First-principles data

compound  space group  system  functional  density of states within about 0.4 eV of the Fermi energy [states/eV per atom]
cobalt distannide  I4/mcm, #140  Nb_Sn defect, 6.25% Nb substitution  r2SCAN  0.528